DFT results

formula  space group  theory  maximum ρλ over the transport axes [×10⁻¹⁶ Ω m²]
AuY4Te2Se  P2/m  r²SCAN+rVV10  41.3